Calculated properties

compound; system; theory; remark; transition level above valence band of In0.5Ga0.5As (+3/+1) [eV]; transition level above valence band of In0.5Ga0.5As (+2/+1) [eV]
near-interface As vacancy in Al2O3/In0.5Ga0.5As(110); In0.5Ga0.5As side of interface 1 (upper (110) face, against Al2O3), 3.1 Å deep, coordinated by 2 Ga + 2 In; TASK; "one site in one model; one charge is only metastable; not converged with the cell's size; the same calculation in HSE06 missed its lab check"; -0.47; -0.85